DFT results

Fe5Ni3Ir3Ga in C2, #5 by HSE06 -> net magnetic moment 1.6 μB per atom
MgNi5 in Cmmm, (100) surface, 10.7 Å film by r2SCAN -> net magnetic moment 0.5 μB per atom
Fe8N in I4/mmm by HSE06 -> net magnetic moment 2.4 μB per atom [expt.: saturation moment per atom = 2.13 μB (α′, body-centred tetragonal)]
AgCrTe2 (10-10) in R-3m, #166, 5.7 Å film by WC -> net magnetic moment 0.8 μB per atom
ErNi2Ge2 in I4/mmm by HSE06 -> net magnetic moment 0.6 μB per atom
YMnFeGe2 (100) in I-4m2, #119, 7.8 Å film by MS-B86bl -> net magnetic moment 1.1 μB per atom
MnFe3Co2 (010) in Cmmm, #65, 6.0 Å film by r2SCAN -> net magnetic moment 2.6 μB per atom
Ca3MnGa3Ge2 (10-10) in P-62m, #189, 12.0 Å film by HSE06 -> net magnetic moment 0.5 μB per atom
Co3PtNi3 (0001) in P6_3/m, #176, 4.1 Å film by r2SCAN -> net magnetic moment 1.2 μB per atom
MgMnBi2S4Cl2 in C2/m by N12-SX (remark: not the ground state) -> net magnetic moment 0.5 μB per atom
Ir2BiO6 in P-31m, #162 by HISS (remark: not the ground state) -> net magnetic moment 0.3 μB per atom
ScFeAl2 in P4/mmm, (110) surface, 6.2 Å film by r2SCAN+rVV10 -> net magnetic moment 0.6 μB per atom
Rb2LiCrBr6 (10-10) in P-3m1, #164, 6.3 Å film by HISS -> net magnetic moment 0.3 μB per atom
Sc2Co3Ga (10-10) in P6_3/mmc, #194, 8.6 Å film by PBEsol -> net magnetic moment 0.2 μB per atom
L12 Ni3Fe in Pm-3m, (311) surface, 5.3 Å film by PBEsol -> net magnetic moment 1.3 μB per atom
TaRu2Ge, slab model of the (100) surface, about 8 Å thick (on the ordered crystal's own axes), with Fe for the outermost Ru by PBEsol -> net magnetic moment 0.4 μB per atom